compound, space group, system, functional, remark, specific surface energy [J m⁻²]
(11-20)-oriented MgInVCl6 surface, "P312, no. 149", 12.6 Å thin film, r²SCAN, doubtful: the reference from which the result counts may be unsound, 0.15
(001)-oriented CrIr4 surface, "I4/m, no. 87", 9.4 Å thin film, r²SCAN, -, 2.71
BaIn, Cmcm, "(010) surface, 18.7 Å film", SG4, doubtful: it includes the strain energy of another functional's geometry, 0.40
(110)-oriented Mg2YAg surface, "F-43m, no. 216", 12.4 Å thin film, r2SCAN+D3(BJ)+SOC, doubtful: it includes the strain energy of another functional's geometry, 1.18
(110)-oriented NiCuAl2 surface, "P4/mmm, no. 123", 6.1 Å thin film, SCAN+rVV10, doubtful: it includes the strain energy of another functional's geometry, 1.76
Ag2Cr2TiSe6, P-31m, "(10-11) surface, 8.3 Å film", MACE-MPA-0 (machine-learned potential), -, 0.29
Ti2Ni3Cu3, R32, "(10-10) surface, 5.9 Å film", HISS, doubtful: it includes the strain energy of another functional's geometry, 2.24
TaAu5, P4/mmm, "(110) surface, 6.2 Å film", r²SCAN, -, 1.36